A free-standing 2D crystal of monoclinic Sn2PtS4Se2 (Cm) (1L) was studied in HSE06+D3, where its cleavage energy equals 0.24 J/m2.
Within AM05, the neutral Ti vacancy (V_Ti) (next to 2 Ge, 3 Si and 10 Ti) in orthorhombic ordered Ti5Ge1.5Si1.5 (Amm2) (32-atom supercell, elemental reference states) (remark: doubtful: it includes the strain energy of another functional's geometry) is found to have a formation energy of 3.66 eV.
A (010)-oriented surface of monoclinic Si2GeN4 (P21/m) (5.9 Å thin film) was studied in hybrid DFT (HSE06), where its electron affinity equals 4.04 eV.
Within DFT (r2SCAN), ScPdCu (Cmcm) is found to have a density of states within about 0.4 eV of the Fermi level of 0.607 states/eV per atom.